Simulation summary

We ran DFT-PBEsol on PtNi$_7$ (P$\bar{6}$m2) and found that its C44 is 60.68 GPa, its Poisson's ratio (Voigt–Reuss–Hill average) is 0.339, its longitudinal acoustic velocity (polycrystalline average) is 5.521 km s⁻¹, its polycrystalline shear wave velocity is 2.725 km s⁻¹ and its elastic-constant Debye temperature T$_D$ is 408.2 K.

We ran DFT (r2SCAN) on MnPb$_4$ (Fmmm) (biaxially strained by -1% in the (001) plane) (remark: not the ground state) and found that its a is 6.643 angstrom, its cell parameter along the b axis is 6.660 angstrom, its lattice constant c is 13.21 angstrom, its mass density is 10.04 g/cm³, its mean NN distance is 2.920 angstrom and its d$_{min}$(Pb–first shell) is 2.920 angstrom.

We ran r2SCAN+D3(BJ)-ATM on Nb$_3$W$_5$ (Im$\bar{3}$m) and found that its cell volume per atom is 16.4 Å³/atom.

When YSc$_2$AlN$_4$ (Cm) is calculated with SOGGA11, the orientationally averaged effective hole mass (harmonic average) is 0.503 m₀.

We ran PET-OMAD-S (machine-learned potential) on NbVMo$_4$ (P2$_1$/m) (biaxially strained by +2.4% in the (001) plane) and found that its total energy per atom referenced to zero strain is 16.27 meV/atom and its average in-plane stress (tensile positive) is 7.170 GPa.

We ran PBE+U on NaMnSnO$_4$ (Cmcm) and found that its a is 5.822 angstrom, its cell parameter along the b axis is 9.278 angstrom and its lattice constant c is 6.824 angstrom.

When Pb3MgSe4 (I4/mmm) is calculated with GFN1-xTB (tight binding), the cell volume per atom is 25.0 Å³/atom.

When Mg$_2$ZnO$_3$ (I4/mmm) (biaxially strained by -1% in the (100) plane) is calculated with HSE06@PBE, the calculated E$_g$ is 4.44 eV.

When IrSbSe (P2$_1$/c) is calculated with DFT-PBEsol, the cell volume per atom is 20.5 Å³/atom.

When Fe5Co6Pb (Immm) (on the lattice of Fe5Co6Ga) is calculated with DFT-PBEsol, the electronic DOS in a window of about ±0.4 eV centered on the Fermi energy is 0.959 states/eV per atom, the spin polarization ratio near the Fermi energy is -61.05 % and the largest atomic spin magnetic moment is 2.701 μB.

We ran MS-B86bl on NiCu (Pm-3m) and found that its net magnetic moment μ is 0.11 μB/atom.

When Fe$_2$Ga$_2$Se$_5$ (P$\bar{3}$m1) (in the Fe$_2$Ga$_2$S$_5$ lattice) is calculated with r2SCAN+rVV10, the net magnetic moment μ is 0.82 μB/atom.